First-principles data

CaLa2FeO6 (P-1)
functional: r2SCAN+U
energy separation to the next valence band of the same spin: 0.45 eV

Al2Te5 (No. 12)
functional: r2SCAN+rVV10
G-modulus: 13.5 GPa
Young's modulus of elasticity: 33.0 GPa
negative ratio of transverse to axial strain: 0.22
volumetric mass density: 5.05 g cm⁻³
bulk modulus: 17.8 GPa
universal anisotropic index: 1.4

CsVP2O7 (P21/c)
functional: r2SCAN+U
stiffness coefficient c46: -1.1 GPa

Sc2MgAg2 (No. 127)
functional: r2SCAN meta-GGA
ωp: 3.79 eV
r.m.s. Fermi speed: 3.24 ×10⁵ m/s
product of resistivity and mean free path: 12.6 ×10⁻¹⁶ Ω m²
minimum unscreened plasma frequency: 3.28 eV
maximum plasma energy ħω_p: 4.65 eV
ρ × λ (best axis): 8.79 ×10⁻¹⁶ Ω m²

RbAuNpS3 (Cmcm), 237Np Mössbauer spectrum
functional: r2SCAN+rVV10
isomer shift at Np nuclei (NpAl2 standard): 2 mm/s

C13H13ClN4O6 (P-1)
functional: r2SCAN+rVV10
volume: 9.7 Å^3/atom

Li3CeNp2Se6 (No. 12)
functional: r2SCAN shifted to the HSE06 gap
calculated blueshift of the absorption onset from the bandgap: 0.68 eV
direct absorption onset at α = 10 μm⁻¹: 2.29 eV
optical absorption coefficient for vertical transitions at a wavelength of 589 nm: 4.5 per μm
theoretical maximum power conversion efficiency of a 0.5 μm thick solar cell from direct absorption: 15.3 %

CaAg2CuF6 (No. 14)
functional: r2SCAN meta-GGA
volume: 13.8 Å^3/atom

Ca3(BO3)P (No. 194)
functional: r2SCAN shifted to the HSE06 gap
ordinary refractive index at 589 nm: 2.36
refractive index nc at 589 nm: 2.20

Ba2MgAg (No. 63)
functional: r2SCAN meta-GGA
ħω_p (intraband, unscreened): 2.94 eV
smallest principal Drude plasma energy ħω_p: 2.88 eV
lowest plasmon excitation energy: 7.80 eV
quasi-static Q_LSPR (−ε1/ε2) at 633 nm: 0.48
solar absorptance αs (opaque): 37 %
visible light transmission (VLT) through a 10 nm film: 36 %

Ba2HoReO6 (No. 225)
functional: r2SCAN meta-GGA
ε″ (interband, 0.5 eV): 0.51
ε″ (interband, 0.75 eV): 0.03
ε″ (interband, 1 eV): 0.04
ε″ (interband, 1.25 eV): 2.8
ε″ (interband, 1.5 eV): 7.3
ε″ (interband, 2 eV): 0.02

MnPt2Ag (No. 123)
functional: r2SCAN meta-GGA
ΔEf: -0.41 eV per atom

Ti6IrZn5 (No. 65)
functional: r2SCAN meta-GGA
450 nm reflectance: 50 %
550 nm reflectance: 55 %
633 nm reflectance: 58 %
650 nm reflectance: 59 %

Sr2Pt3Al4Ge (P-4m2)
functional: r2SCAN meta-GGA
Fermi-level density of states g(EF) in the presence of SOC: 0.43 per eV per atom

Ba3Hf2O7 (No. 139)
functional: r2SCAN shifted to the HSE06 gap
ordinary refractive index at 589 nm: 2.01
refractive index nc at 589 nm: 2.03

Ca3Pt4Cd8 (No. 225)
functional: r2SCAN meta-GGA
real dielectric function ε1(633 nm): -9.7
imaginary permittivity ε″ at 633 nm: 12